Q: What does GGA-PBEsol give for Zn₄La₃Si₂ in P6̄2m, #189?
A: The E_form is -0.48 eV atom⁻¹.

Task: estimate the PET-OMat-S (machine-learned potential) result for Ni₆Pt₂LaCaB₂ in P6/mmm, #191 ((0001) plane strained biaxially by -2%).
Answer: atomic volume 13.4 A^3/atom

Task: estimate the GGA-PBEsol result for HgPb₂S₃ in I4/mmm, #139.
Answer: E_form -0.38 eV atom⁻¹

Task: estimate the GGA-PBEsol result for SnCuAu₂ in Fm3̄m, #225.
Answer: DOS within ~0.2 eV of E_F 0.266 states/eV per atom and mean Fermi speed 9.345 10⁵ m/s

Task: estimate the r2SCAN+rVV10 result for W2CrSe4Te2 in P3m1 (+0.75% biaxial strain in the (0001) plane).
Answer: unit cell dimension a 3.376 angstrom, cell length c 20.73 angstrom, mass density 8.040 g/cm3, mean nearest-neighbor separation 2.566 angstrom, minimum first-shell distance around Cr 2.599 angstrom and longest center-to-vertex distance in the Cr coordination polyhedron 2.599 angstrom

Q: What does PET-OMat-S (machine-learned potential) give for Ag2CuIn2 in C2/m?
A: The bulk elastic modulus is 72 GPa.

Q: What does PET-MAD-S 1.6 (machine-learned potential) give for Sc2Nb2Fe2SiGe3 in Cm (+0.75% biaxial strain in the (100) plane)?
A: The strain-induced change in total energy is 1.288 meV atom⁻¹ and the mean in-plane stress σ_∥ (positive = tensile) is 1.711 GPa.

Q: What does r²SCAN give for BiIrLaO₆ in P3̄1c, #163?
A: The atomic volume is 14.8 A^3/atom.